First-principles data

BPt2 in P63/mmc, No. 194, DFT-r2SCAN optimised crystal structure by hybrid DFT (HSE06) (remark: the lattice has imaginary phonons at 295 K in one or more functionals) -> ⟨vF⟩ 7.37 ×10⁵ m/s
β-LiPb in Pm-3m, No. 221, DFT-r2SCAN optimised crystal structure by r2SCAN + SOC (remark: the lattice has imaginary phonons at 295 K in one or more functionals) -> ⟨vF⟩ 12.8 ×10⁵ m/s